{"compound": "interstitial H near the GeO2/Ge(111) interface", "system": "2.9 Å into the Ge from interface 1, bonded to 1 Ge at charge +1, bonded to 1 Ge at charge -1", "method": "TASK", "remark": "one site in one model; its depth differs with its charge; the same calculation in HSE06 missed its lab check", "effective correlation energy U (negative for negative-U behavior), charge state 0 [eV]": 0.49}
{"compound": "N vacancy near the interface of SiO2 deposited on the polar faces of Al0.25Ga0.75N", "system": "3.2 Å into the Al0.25Ga0.75N from interface 2, the N face, (000-1), of Al0.25Ga0.75N against SiO2, at a site bonded to 2 Al + 2 Ga", "method": "HISS", "remark": "one site in one model; includes a wider rearrangement of the stack; not converged with the cell's size; the same calculation in HSE06 missed its lab check", "effective correlation energy U (negative for negative-U behavior), charge state +2 [eV]": 0.12, "effective correlation energy U (negative for negative-U behavior), charge state +1 [eV]": 2.35, "effective correlation energy U (negative for negative-U behavior), charge state 0 [eV]": 0.17}
{"compound": "missing O atom near the SiO2-on-4H-SiC interface on the polar faces (model 3)", "system": "2.3 Å into the amorphous SiO2 from interface 2, the C face, (000-1), of 4H-SiC against SiO2, at a site bonded to 2 Si", "method": "r²SCAN", "remark": "one site in one model; the same calculation in HSE06 missed its lab check", "effective correlation energy U (negative for negative-U behavior), charge state +1 [eV]": -0.79}
{"compound": "H_i near the m-HfO2(001)/a-SiO2 interface", "system": "0.2 Å into the amorphous SiO2 from interface 2, bonded to 1 O at charge +2, bonded to 1 Hf + 1 Si at charge -1", "method": "HSE", "remark": "one site in one model; includes a wider rearrangement of the stack; its rebonding leaves an atom further out short of a bond; the H stays a proton, with its electrons on the stack's own atoms; this method missed its lab check", "effective correlation energy U (negative for negative-U behavior), charge state +1 [eV]": 5.04, "effective correlation energy U (negative for negative-U behavior), charge state 0 [eV]": -1.03}
{"compound": "nitrogen vacancy near the Si3N4/GaN(1-100) interface", "system": "1.3 Å into the amorphous Si3N4 from interface 2, at a site bonded to 3 Si", "method": "r²SCAN", "remark": "one site in one model; not converged with the cell's size; the same calculation in HSE06 missed its lab check", "effective correlation energy U (negative for negative-U behavior), charge state 0 [eV]": -0.52}
{"compound": "Ga on Hf's site near the interface of amorphous HfO2 on amorphous In3GaZn2O8", "system": "1.9 Å into the amorphous HfO2 from interface 1, at a site bonded to 8 O", "method": "HISS", "remark": "one site in one model; includes a wider rearrangement of the stack; involves a charge at which the stack's own anions bond to each other; not converged with the cell's size; the same calculation in HSE06 missed its lab check", "effective correlation energy U (negative for negative-U behavior), charge state 0 [eV]": -1.32}
{"compound": "gallium vacancy near the interface of Al2SiO5 with the (0001) surface of GaN", "system": "6.1 Å into the GaN from interface 1, the Ga face, (0001), of GaN against Al2SiO5, at a site bonded to 4 N", "method": "r²SCAN", "remark": "one site in one model; the defect moves or rebonds away from this site; not converged with the cell's size; a broken-symmetry spin state; the same calculation in HSE06 missed its lab check", "effective correlation energy U (negative for negative-U behavior), charge state +2 [eV]": 0.19}
{"compound": "N replacing O near the interface of an amorphous SiO2 layer on amorphous InGaZnO4", "system": "0.8 Å into the amorphous InGaZnO4 from interface 1, at a site bonded to 1 Ga + 1 In + 1 Si", "method": "r²SCAN", "remark": "one site in one model; includes a wider rearrangement of the stack; not converged with the cell's size; the same calculation in HSE06 missed its lab check", "effective correlation energy U (negative for negative-U behavior), charge state +2 [eV]": -0.58, "effective correlation energy U (negative for negative-U behavior), charge state +1 [eV]": -0.33}
{"compound": "Zn replacing Hf near the interface of an amorphous HfO2 layer on amorphous InGaZn4O7", "system": "1.0 Å into the amorphous HfO2 from interface 2, at a site bonded to 7 O", "method": "HISS", "remark": "one site in one model; includes a wider rearrangement of the stack; involves a charge at which the stack's own anions bond to each other; not converged with the cell's size; the same calculation in HSE06 missed its lab check", "effective correlation energy U (negative for negative-U behavior), charge state +1 [eV]": -0.42}
{"compound": "Cu on Ga's site near the interface of amorphous Al2O3 on amorphous InGa3Zn2O8", "system": "0.4 Å into the amorphous InGa3Zn2O8 from interface 1, at a site bonded to 4 O", "method": "HISS", "remark": "one site in one model; includes a wider rearrangement of the stack", "effective correlation energy U (negative for negative-U behavior), charge state 0 [eV]": -0.24}
{"compound": "O interstitial (O_i) near the interface, o-Hf0.5Zr0.5O2(100) on a-SiO2", "system": "1.2 Å into the amorphous SiO2 from interface 1, bonded to 1 O + 1 Si at charge +2, bonded to 1 Hf + 1 Si at charge -2", "method": "HSE", "remark": "one site in one model; not converged with the cell's size; this method missed its lab check", "effective correlation energy U (negative for negative-U behavior), charge state -1 [eV]": -0.78}
{"compound": "V_Ga near the interface of Si3N4 on polar Al0.25Ga0.75N surfaces", "system": "3.9 Å into the Al0.25Ga0.75N from interface 2, the N face, (000-1), of Al0.25Ga0.75N against Si3N4, at a site bonded to 4 N", "method": "HISS", "remark": "one site in one model; a nearby site is lower; a lower state of another sort isn't counted; the defect moves or rebonds away from this site; not converged with the cell's size; the same calculation in HSE06 missed its lab check", "effective correlation energy U (negative for negative-U behavior), charge state -2 [eV]": 0.66}
{"compound": "near-interface O vacancy in SiO2/Si(111)", "system": "4.5 Å into the amorphous SiO2 from interface 1, at a site bonded to 2 Si", "method": "r²SCAN", "remark": "one site in one model; the same calculation in HSE06 missed its lab check", "effective correlation energy U (negative for negative-U behavior), charge state +1 [eV]": -1.13}
{"compound": "N_O defect in a-In-Ga-Zn-O with a cation ratio of In:Ga:Zn = 3:1:1", "system": "mean over sites", "method": "HISS", "remark": "a learned potential made the glass; not checked against measurements, and a related check on crystals missed; a single hole may be bound too weakly", "correlation energy U including structural relaxation [eV]": 0.17}
{"compound": "N interstitial defect near the interface between SiO2 and the underlying Si3N4", "system": "1.3 Å into the amorphous Si3N4 from interface 1, bonded to 1 N + 1 Si at charge +1, bonded to 1 N + 2 Si at charge -1", "method": "HISS", "remark": "one site in one model; the same calculation in HSE06 missed its lab check", "effective correlation energy U (negative for negative-U behavior), charge state 0 [eV]": 2.19}
{"compound": "O interstitial near the SiO2/GaN(1-100) interface", "system": "0.7 Å into the amorphous SiO2 from interface 1, bonded to 2 Ga + 1 Si at charge +2, bonded to 1 Ga + 1 Si at charge -2", "method": "HISS", "remark": "one site in one model; the same calculation in HSE06 missed its lab check", "effective correlation energy U (negative for negative-U behavior), charge state -1 [eV]": -0.03}